Simulation summary

Q: What does LAK on r2SCAN geometries give for an In atom (bonded to 5 O; 4.00 Å from the defect) at an O vacancy holding one H (charge -1; as H on metal; the missing O was bonded to 3 In; nearest metals In at 2.1 Å, In at 2.1 Å, In at 2.2 Å, Ga at 3.3 Å and In at 3.3 Å) in amorphous mixed oxide of indium, gallium and zinc in the atomic proportions 2:1:2 (remark: such values missed their lab check, which had only other elements; a learned potential made the glass; metals trap two of the electrons, and in HSE06 such forms are almost never as stable as charge +1)?
A: The quadrupole coupling C_Q of ¹¹⁵In is 227 MHz.

Q: What does r2SCAN meta-GGA give for a Zn atom (bonded to 4 O; 2.66 Å from the defect) at interstitial H (charge +1; as a hydroxyl; nearest metals Zn at 2.3 Å, Zn at 2.4 Å, In at 2.6 Å, Zn at 2.7 Å and Ga at 2.9 Å) in a-InGaZnO4 (low density, 4.75 g/cc) (remark: such values missed their lab check; a learned potential made the glass)?
A: The quadrupole coupling C_Q of ⁶⁷Zn is -23.6 MHz and the field-gradient asymmetry η is 0.87.